Calculated properties

Compound & Symmetry & System & Functional & Remark & Result \\
\hline
wurtzite zinc selenide & - & W_Zn, 1 in 18 & mBJ & - & net spin moment of the cell 4 μB; largest spin moment on one atom 3.028 μB \\
rhombohedral KYTe2 & R-3m, #166 & - & DFT (r2SCAN) & - & volume 35.7 Å³ per atom \\
monoclinic Ag2SiS3 & P21/c, #14 & - & DFT (LDA) & - & theoretical widest gap near the Fermi level 1.181 eV; theoretical gap between filled and empty levels 1.181 eV \\
monoclinic InGaAlP3 & Cc, #9 & - & HISS & doubtful & mean electron mass 0.34 electron masses \\